{"compound": "near-interface O vacancy complexed with 2 H atoms for SiO2 on the polar faces of GaN", "system": "interface 2 between GaN (N face, (000-1)) and amorphous SiO2, 1.4 Å into the SiO2", "method": "TASK", "remark": "one site in one model; a metastable level in HSE06; includes a wider rearrangement of the stack; the same calculation in HSE06 missed its lab check", "(+2/+1) charge transition level above the VBM of GaN [eV]": 2.44}
{"compound": "aqueous acid–base equilibrium [Mg(C3H2O4)(H2O)4] ⇌ H⁺ + [Mg(C3H2O4)(OH)(H2O)3]⁻", "system": "ligand, in any protonation state: malonate", "method": "ωB97M-V/SMD//B3LYP-D4 with 12 explicit outer waters", "remark": "this method missed its lab check; the method's mean absolute error on like measurements is 1.6 log units", "ionisation constant pKa at 25 °C": 9.9, "standard free energy of reaction (ΔG°_r, 25 °C) [kJ/mol]": 56.6}
{"compound": "In-Ga-Zn oxide (amorphous, 2:3:1 metal atomic ratio)", "system": "In atom (bonded to 5 O at 2.05 to 2.42 Å), pristine, quenched model 4", "method": "HSE06 on r2SCAN geometries", "remark": "such values missed their lab check, which had only other elements; a learned potential made the glass", "indium-115 quadrupolar coupling C_Q [MHz]": 333}
{"compound": "Ge(100)-(2×1), with one OH and one H on each dimer, and every OH on the same side of the row", "system": "etch step (*Ge)2(*GeH)Ge(OH) + HF(g) → (*Ge)(*GeH)GeF(OH) + *GeH (HF breaking the Ge-Ge back bond), at the Ge that starts bonded to O at 1.80, Ge at 2.44, Ge at 2.45 and Ge at 2.52 Å, whose 2.44 Å bond breaks, 1.28 nm² cell", "method": "transition-state theory on HSE06-D3(BJ)//r2SCAN+rVV10 with a ωB97M-V cluster correction", "remark": "r2SCAN+rVV10 missed its lab check on barriers", "log10 of the elementary-step rate per free surface site in s⁻¹ from the gas at p = 1 Torr and T = 250 °C": -9.5, "log10 of the elementary-step rate per free surface site in s⁻¹ from the gas at p = 1 Torr and T = 600 °C": -4.7, "log₁₀ of the surface reaction rate constant k (s⁻¹) from the adsorbed state at 25 °C": -19.8, "log₁₀ of the surface reaction rate constant k (s⁻¹) from the adsorbed state at 250 °C": -5.8, "log₁₀ of the surface reaction rate constant k (s⁻¹) from the adsorbed state at 600 °C": 1.7}